Task: estimate the r2SCAN+rVV10 result for an inhibitor layer of butylphosphonic acid (bound by BuPO3H2 → PC4H10O3* + H*) on native oxide of Co metal (wurtzite CoO(0001) model, 5.7 bridging OH groups per nm²) (1.40 nm² cell, 0.7 molecules per nm²) (remark: some protons have moved).
Answer: average O-Co bond length to the surface 2.00 angstrom, mean qB of the largest adsorbed fragment of each molecule -1.48 e and shift in the slab cell's dipole moment on inhibitor coverage, relative to the uninhibited surface (positive end towards vacuum counted as positive) 0.14 e Å